Calculated properties

PBEsol predicts that SnSi3O8 [C2] (+1.5% uniaxial strain along [010]) (remark: doubtful) has a hole effective mass m_h* harmonically averaged over directions of 4.481 m₀.
PBEsol predicts that CHfSiO6 [P1] has a theoretical energy band gap of 4.66 eV.
MACE-MPA-0 (machine-learned potential) predicts that Ba2RuVO6 [P4/mmm] (+1% uniaxial strain along [110]) has a V/N of 13.2 Å³/atom.
PBE predicts that Mn2Au2P [Cccm] has a largest local spin magnetic moment μ_spin of 3.470 μB.
PBEsol gives Cu3Mg2CdSb4 [P-42m] (at 8 GPa) a N(E) within ~0.2 eV of E_F of 0.332 states/eV per atom.
PBEsol predicts that MgZnPI [P3m1] (+1.6% biaxial strain in the (0001) plane) has a lowest ω_opt(Γ) (< 0 if imaginary) of 59.39 1/cm.
MACE-MPA-0 (machine-learned potential) predicts that In5P3As2 [I-4m2] (+0.5% uniaxial strain along [100]) has a strain energy of 0.153 meV atom⁻¹ and a uniaxial stress (+ tensile, − compressive) of 0.353 GPa.
SevenNet-l3i5 (machine-learned potential) gives Sn6SSe5 [P2/m] a lowest ω_opt(Γ) (< 0 if imaginary) of -57.76 1/cm.